First-principles data

LuYS2Te (C2, #5) by DFT (r2SCAN) => GH 25.48 GPa, VRH-averaged elastic modulus E 65.63 GPa, mixing energy relative to Lu2S2Te and Y2S2Te in the Immm structure 2.209 meV per atom, Poisson's ratio from the Hill-averaged bulk and shear moduli 0.288, longitudinal acoustic velocity (polycrystalline average) 4.068 km s⁻¹, speed of sound (shear waves, polycrystal) 2.220 km s⁻¹
SnGe2Se2Te (P3m1, #156) by BEEF-vdW (remark: doubtful: it includes the strain energy of another functional's geometry) => E_form -0.24 eV per atom
PtNi3Al6 (P3m1) by EAM (force field) => cell volume per atom 15.8 Å^3/atom
InGa4Bi (F-43m) by PBEsol+D3(BJ) => electronic density of states near the Fermi level (within about 0.4 eV) 0.463 states/eV per atom
beta-Ga2O3 (C2/m), Ni substituting for Ga (6-fold site), 8.33% Ni by DFT (r2SCAN) => M_tot per cell 1 μ_B, highest spin magnetic moment among all atomic sites 0.875 μ_B
WHg2O4 (C2/c, #15), neutral vacancy on the Hg sublattice (V_Hg), supercell size: 28 atoms by DD-RSH-CAM => theoretical largest energy gap near the Fermi level 2.627 eV, theoretical E_LUMO − E_HOMO 2.627 eV
α-Si3N4 (P31c), Ag substituting for Si (site 1 of 2), 1 in 24 by DFT (PBEsol) => M_tot per cell 1 μ_B, highest spin magnetic moment among all atomic sites 0.221 μ_B
GaNiF6 (R-3, #148), (10-10)-oriented surface, film thickness 5.6 Å by DFT (PBEsol) => net spin moment 0.25 Bohr magnetons per atom
Sc2Se2Te (Immm), (100) surface, 7.8 Å film by DFT (LDA) => theoretical minimum direct band gap 0.962 eV
FeInCu2Se4 (I-42m, #121), Cd-on-Cu substitution (Cd_Cu), 1 of 8 replaced by SevenNet-l3i5 (machine-learned potential) => energy of substitution -0.55 eV
Sn3In8 (C2/m, #12), (100)-oriented surface, film thickness 10.2 Å by DFT (PBEsol) => electronic density of states near the Fermi level (within about 0.2 eV) 0.455 states/eV per atom
La2AsN (P4/mmm, #123) by MACE-MPA-0 (machine-learned potential) => cell volume per atom 24.5 Å^3/atom
B11 TiAu (P4/nmm) by DFT (PBEsol) => electronic density of states near the Fermi level (within about 0.4 eV) 0.590 states/eV per atom
PbRbAs (P63mc, #186), neutral vacancy on the Pb sublattice (V_Pb), 24-atom supercell, referenced to the pure elements by DFT (PBEsol) (remark: doubtful) => E_f 2.21 eV
MgZnSnO4 (Cm), neutral Sn vacancy (4-fold site), 28-atom cell by hybrid DFT (HSE06) => theoretical largest energy gap near the Fermi level 0.570 eV, theoretical E_LUMO − E_HOMO 0.000 eV, M_tot per cell 4 μ_B, highest spin magnetic moment among all atomic sites 0.726 μ_B
MoW4Ta3 (P4/mmm, #123) by EAM (force field) => wavenumber of the lowest-lying optical phonon at the Brillouin zone centre (negative if imaginary) 64.32 1/cm
Zn4Ni4Co4Ti3Zr (I222, #23) by SevenNet-0 (machine-learned potential) (remark: doubtful: it relaxed to a cell whose proportions differ from the given one's by over 8%) => E_form -0.39 eV per atom
CsAsH2 (Cm, #8) by hybrid DFT (HSE06) => theoretical energy band gap 2.64 eV
GaIr2Ti (P4/mmm, #123), Hf-on-Ti substitution (Hf_Ti), 1 of 8 replaced by DFT (PBEsol) => electronic density of states near the Fermi level (within about 0.4 eV) 0.483 states/eV per atom
PtPdNi2 (R-3m), (11-20) surface, 5.3 Å film by DFT (r2SCAN) => electronic density of states near the Fermi level (within about 0.2 eV) 1.062 states/eV per atom, spin polarization ratio near the Fermi energy -35.88 %, highest spin magnetic moment among all atomic sites 1.051 μ_B
FeCa2O3Br (P4/nmm, #129), atomically thin sheet, number of layers: 2 by rVV10 (remark: not the ground state) => electronic density of states near the Fermi level (within about 0.2 eV) 0.460 states/eV per atom, spin polarization ratio near the Fermi energy -77.71 %, highest spin magnetic moment among all atomic sites 3.303 μ_B
tetradymite-type Sb2SeTe2 (R-3m) by rev-vdW-DF2 => theoretical E_LUMO − E_HOMO 0.000 eV
CrBaS3 (P63/mmc, #194), (10-10)-oriented surface, film thickness 5.7 Å by PBEsol+SOC => net spin moment 0.36 Bohr magnetons per atom
tetragonal NbLaO4, Ce-on-La substitution (Ce_La), 25% Ce-doped by DFT (r2SCAN) => M_tot per cell 1 μ_B, highest spin magnetic moment among all atomic sites 0.944 μ_B